DFT results

Compound	Space group	System	Method	Electron effective mass m* [m0]
ordered WSe₁.₅S₀.₅	-	sheet	optB88-vdW	0.37
HgZn₅Se₆	Pm, no. 6	(001) biaxial strain, ε = +2%	DFT-PBEsol	0.06